DFT results

With rev-vdW-DF2, we obtain for the reaction H2O2* → OOH* + H* on Rh(111) precovered with 1.9 (EtCp) per nm² (1.57 nm² cell) (remark: a reactant or product has no intact minimum) a length of the breaking O-H bond in the transition state of 1.47 Å, a modulus of the imaginary harmonic frequency of the transition structure on a rigid slab of 632 1/cm, a total net Bader charge of the adsorbed species in the TS geometry of -0.36 e and a ZPVE correction to the forward barrier height of -0.19 eV.
With rev-vdW-DF2, we obtain for the bond-breaking step CH<sub>3</sub>OH* → CH<sub>3</sub>O* + hydrogen adatom on iridium (111) with a preadsorbed CO density of 3.9 nm⁻² (surface cell area 1.03 nm²) a length of the breaking O-H bond in the transition state of 1.47 Å, a modulus of the imaginary harmonic frequency of the transition structure on a rigid slab of 889 1/cm, a total net Bader charge of the adsorbed species in the TS geometry of -0.18 e and a ZPVE correction to the forward barrier height of -0.20 eV.